Simulation summary

Crystal & Symmetry & Case & Method & Remark & Result \\
\hline
CSi7 (100) & No. 12 & d_slab = 3.7 Å & PBEsol & - & average DOS within approximately ±0.2 eV of the Fermi level 0.519 states/eV per atom \\
TiAlMo12 & P2/m & - & r2SCAN & - & average DOS within approximately ±0.4 eV of the Fermi level 0.596 states/eV per atom; mixing enthalpy with respect to R-3m TiMo6 and R-3m AlMo6 2.636 meV/atom \\
CuLaS2 & No. 14 & substitutional As impurity at the S site (3-fold site), 1 out of 16 & HSE06 & - & calculated max. energy gap near EF 1.073 eV; calculated energy gap between occupied and unoccupied states 0.652 eV; total spin moment ms of the cell 1 Bohr magnetons; largest local spin magnetic moment μ_spin 0.287 Bohr magnetons \\
CuInSn & P42/mmc & (101) surface, 10.9 Å film & HSE06 & doubtful: it includes the strain energy of another functional's geometry & E_surf 0.60 J/m2 \\
Cl6Na2Pd & No. 148 & - & SevenNet-0+D3(BJ) (machine-learned potential) & - & lowest optical phonon frequency at Γ (imaginary shown as negative) 45.89 cm-1 \\
BaCoO3 (100) & No. 63 & d_slab = 8.5 Å & HISS & doubtful: it includes the strain energy of another functional's geometry & E_surf 0.69 J/m2 \\
Br3CsSr (11-20) & No. 161 & d_slab = 16.7 Å & SCAN+rVV10 & doubtful: it includes the strain energy of another functional's geometry & E_surf 0.28 J/m2 \\
La4Ge2As & I-42d & Si substituting for Ge, 1 in 8 & r2SCAN+SOC & - & average DOS within approximately ±0.4 eV of the Fermi level 0.708 states/eV per atom \\